First-principles data

transition-state theory on r²SCAN+rVV10 (no better than guessing on published processes) gives the initial uptake of MoF6 with no inhibitor on bare Mo(110) versus aminated monoclinic HfO2(001), with 3.8 bridging NH2 and 3.8 bridging OH per nm² (at 10 Pa precursor) (remark: this method missed its lab check on sticking probabilities; first steps on ideal surfaces, not a film's selectivity; the slab has a lower form; this approach missed its lab check on selectivity; uptake on Mo(110) may be too high) a log10 of the uptake rate on Mo(110) over that on nitrided HfO2 (250 °C) of 0.0 and a log10 of the uptake rate on Mo(110) over that on nitrided HfO2 (400 °C) of 0.6.